DFT results

r2SCAN gives an In atom (bonded to 5 O; 3.38 Å from the defect) at an O vacancy holding one H (charge +1; as H on metal; the missing O was bonded to 2 In, 1 Ga and 1 Zn; nearest metals Zn at 2.0 Å, In at 2.1 Å, Ga at 2.3 Å, In at 2.5 Å and Zn at 3.2 Å) in amorphous phase of In-Ga-Zn-O with 3:1:2 cation stoichiometry (remark: such values missed their lab check, which had only other elements; a learned potential made the glass) a nuclear quadrupole interaction constant C_Q(¹¹⁵In) of 112 MHz and a ηQ of 0.68. HSE06 on r²SCAN geometries predicts that an In atom (bonded to 5 O; 3.36 Å from the defect) at interstitial H (charge -1; as a hydroxyl; nearest metals Ga at 2.5 Å, Ga at 2.5 Å, Ga at 2.5 Å, In at 2.5 Å and Ga at 3.1 Å) in amorphous oxide of In and Ga in the atomic ratio 1:1 (remark: such values missed their lab check, which had only other elements; a learned potential made the glass; metals trap two of the electrons, and in HSE06 such forms are almost never as stable as charge +1; includes a lasting rearrangement of the glass) has a nuclear quadrupole interaction constant C_Q(¹¹⁵In) of 165 MHz. r2SCAN gives an In atom (bonded to 4 O; 3.19 Å from the defect) at an O vacancy holding two H (charge 0; as two H on metals; the missing O was bonded to 2 In and 1 Ga; nearest metals Ga at 1.8 Å, In at 2.1 Å, Zn at 3.0 Å, In at 3.2 Å and Zn at 3.4 Å) in amorphous phase of In-Ga-Zn-O with 5:1:6 cation stoichiometry (remark: such values missed their lab check, which had only other elements; a learned potential made the glass; includes a lasting rearrangement of the glass) a nuclear quadrupole interaction constant C_Q(¹¹⁵In) of -178 MHz and a ηQ of 0.89. HSE06 on r²SCAN geometries gives an In atom (bonded to 6 O; 2.98 Å from the defect) at an O vacancy holding two H (charge 0; as two H on metals; the missing O was bonded to 2 In and 1 Zn; nearest metals Zn at 1.9 Å, In at 2.0 Å, In at 2.1 Å, In at 3.1 Å and In at 3.4 Å) in amorphous oxide of In and Zn in the atomic ratio 1:1 (remark: such values missed their lab check, which had only other elements; a learned potential made the glass; includes a lasting rearrangement of the glass) a nuclear quadrupole interaction constant C_Q(¹¹⁵In) of 110 MHz. LAK on r²SCAN geometries gives an In atom (bonded to 6 O at 2.06 to 2.30 Å) in a-InGaZnO4 obtained at a quenching rate of 3 K ps⁻¹ (defect-free quenched configuration #5) (remark: such values missed their lab check, which had only other elements; a learned potential made the glass) a nuclear quadrupole interaction constant C_Q(¹¹⁵In) of -168 MHz. HSE06 on r²SCAN geometries gives an In atom (bonded to 6 O at 2.12 to 2.27 Å) in amorphous oxide of In and Zn in the atomic ratio 1:5 (defect-free quenched configuration #2) (remark: such values missed their lab check, which had only other elements; a learned potential made the glass) a nuclear quadrupole interaction constant C_Q(¹¹⁵In) of 94 MHz. LAK on r²SCAN geometries gives an In atom (bonded to 6 O; 3.51 Å from the defect) at an O vacancy (charge 0; the missing O was bonded to 2 Ga and 1 Zn; nearest metals Ga at 1.4 Å, Ga at 1.4 Å, Zn at 2.1 Å, In at 3.1 Å and Zn at 3.2 Å) in amorphous phase of In-Ga-Zn-O with 1:1:2 cation stoichiometry (remark: such values missed their lab check, which had only other elements; a learned potential made the glass) a nuclear quadrupole interaction constant C_Q(¹¹⁵In) of 188 MHz. HSE06 on r²SCAN geometries predicts that an In atom (bonded to 5 O; 3.73 Å from the defect) at an O vacancy (charge 0; the missing O was bonded to 1 Ga and 3 Zn; nearest metals Zn at 1.5 Å, Zn at 1.6 Å, Zn at 1.6 Å, Ga at 2.7 Å and In at 3.5 Å) in amorphous phase of In-Ga-Zn-O with 1:2:1 cation stoichiometry (remark: such values missed their lab check, which had only other elements; a learned potential made the glass) has a nuclear quadrupole interaction constant C_Q(¹¹⁵In) of -124 MHz. LAK on r²SCAN geometries predicts that an In atom (with a share of the trapped electrons; neighbours O at 2.20, 2.22, 2.32 and 2.45 Å; nearest metal In at 3.05 Å; 3.1 Å from the defect) at interstitial H (charge -1; as a hydroxyl; nearest metals In at 2.6 Å, Ga at 2.6 Å, In at 2.8 Å, In at 2.8 Å and In at 3.1 Å) in amorphous oxide of In and Ga in the atomic ratio 3:1 (remark: such values missed their lab check, which had only other elements; a learned potential made the glass; it may ionize in a larger cell; metals trap two of the electrons, and in HSE06 such forms are almost never as stable as charge +1; includes a lasting rearrangement of the glass; the sign means little, as η is near 1) has a nuclear quadrupole interaction constant C_Q(¹¹⁵In) of 236 MHz and a ηQ of 0.98. r2SCAN predicts that an In atom (neighbours O at 2.14, 2.17, 2.19, 2.24, 2.25 and 2.36 Å; nearest metal In at 3.13 Å; 2.77 Å from the defect) at interstitial H (charge +1; as a hydroxyl; nearest metals Zn at 2.3 Å, Zn at 2.4 Å, In at 2.4 Å, Zn at 2.4 Å and In at 2.8 Å) in amorphous oxide of In and Zn in the atomic ratio 1:2 (remark: such values missed their lab check, which had only other elements; a learned potential made the glass; the sign means little, as η is near 1) has a nuclear quadrupole interaction constant C_Q(¹¹⁵In) of 159 MHz and a ηQ of 0.93. HSE06 on r²SCAN geometries predicts that an In atom (bonded to 5 O at 2.05 to 2.46 Å) in amorphous phase of In-Ga-Zn-O with 1:4:1 cation stoichiometry (defect-free quenched configuration #1) (remark: such values missed their lab check, which had only other elements; a learned potential made the glass) has a nuclear quadrupole interaction constant C_Q(¹¹⁵In) of 207 MHz. r2SCAN gives an In atom (bonded to 5 O at 2.05 to 2.30 Å) in amorphous In-Ga-Zn oxide (In:Ga:Zn = 2:2:1) (defect-free, quenched sample 7) (remark: such values missed their lab check, which had only other elements; a learned potential made the glass) a nuclear quadrupole interaction constant C_Q(¹¹⁵In) of -384 MHz and a ηQ of 0.10. r2SCAN gives an In atom (bonded to 6 O; 2.90 Å from the defect) at an O vacancy holding one H (charge -1; as H on metal; the missing O was bonded to 2 In and 1 Ga; nearest metals In at 1.7 Å, In at 1.8 Å, In at 2.1 Å, In at 3.0 Å and In at 3.6 Å) in amorphous phase of In-Ga-Zn-O with 4:1:1 cation stoichiometry (remark: such values missed their lab check, which had only other elements; a learned potential made the glass; it may ionize in a larger cell; metals trap two of the electrons, and in HSE06 such forms are almost never as stable as charge +1; the sign means little, as η is near 1) a nuclear quadrupole interaction constant C_Q(¹¹⁵In) of 135 MHz and a ηQ of 0.92. r2SCAN predicts that an In atom (bonded to 4 O at 2.05 to 2.12 Å) in amorphous oxide of In and Ga in the atomic ratio 1:2 (defect-free quenched configuration #1) (remark: such values missed their lab check, which had only other elements; a learned potential made the glass) has a nuclear quadrupole interaction constant C_Q(¹¹⁵In) of -239 MHz and a ηQ of 0.85. r2SCAN gives an In atom (bonded to 5 O; to 6 O without the defect; 2.62 Å from the defect) at an O vacancy holding one H (charge +1; as H on metal; the missing O was bonded to 4 In; nearest metals In at 1.8 Å, In at 2.6 Å, In at 2.6 Å, In at 3.6 Å and In at 3.6 Å) in In2O3 in the amorphous phase (remark: such values missed their lab check, which had only other elements; a learned potential made the glass; includes a lasting rearrangement of the glass) a nuclear quadrupole interaction constant C_Q(¹¹⁵In) of 301 MHz and a ηQ of 0.22. HSE06 on r²SCAN geometries gives an In atom (bonded to 5 O and 1 H; to 6 O without the defect; 1.99 Å from the defect) at an O vacancy holding one H (charge +1; as H on metal; the missing O was bonded to 4 In and 1 Zn; nearest metals Zn at 1.9 Å, In at 2.4 Å, In at 2.6 Å, In at 2.8 Å and In at 2.8 Å) in amorphous In-Zn oxide (In:Zn = 5:1) (remark: such values missed their lab check, which had only other elements; a learned potential made the glass) a nuclear quadrupole interaction constant C_Q(¹¹⁵In) of 210 MHz.